Crystal & Symmetry & System & Theory & Remark & Result \\
\hline
LiHS & Ama2 & +6.75% shear strain between [001] and [010] & GGA-PBEsol & - & mean nearest-neighbour distance 1.717 Å; minimum first-shell distance around S 1.360 Å; maximum distance from S to its first-shell neighbors 1.362 Å \\
TaNb5As6 & P-6m2 & - & DFT-LDA & - & density of electronic states g(E) within roughly 0.4 eV on either side of the Fermi level 0.305 states/eV per atom \\
ordered Ge₀.₂₅Si₀.₇₅ & P3m1, #156 & -3% biaxial strain in the (0001) plane & GGA-PBE & - & V/N 20 A^3/atom \\
Ba₃ZrTi₂O₉ & P4mm, #99 & at 15 GPa & GGA-PBEsol & - & a 3.960 Å; lattice parameter c 11.79 Å; mass density 6.674 g cm⁻³; mean nearest-neighbour distance 2.108 Å; minimum first-shell distance around O 1.897 Å; maximum distance from O to its first-shell neighbors 2.079 Å \\
Fe3Mn5Pt8 & Amm2 & - & PET-OMat-S (machine-learned potential) & not the ground state & K0 169 GPa \\
HfW₂Ta₃N₆ & Pmm2, #25 & - & r²SCAN & - & density of electronic states g(E) within roughly 0.4 eV on either side of the Fermi level 0.366 states/eV per atom \\
B₈N₅P₃ & P3m1, #156 & - & PBE+D3(BJ) & - & calculated E_gap 0.0 eV \\
Ni₆BSi₂ & P6̄2m, #189 & +0.8% uniaxial strain along [0001] & GGA-PBEsol & - & density of electronic states g(E) within roughly 0.2 eV on either side of the Fermi level 0.433 states/eV per atom; strain energy 0.142 meV atom⁻¹; uniaxial stress (tension positive) 0.665 GPa \\